When Mg2Zn5S7 in R3m, No. 160 is calculated with r²SCAN, the energy of formation is -1.18 eV/atom. We ran EV93 on Ac4SeS3Cl4 in P-43m (remark: doubtful) and found that its hole mass (harmonic mean over directions) is 1.582 m_e.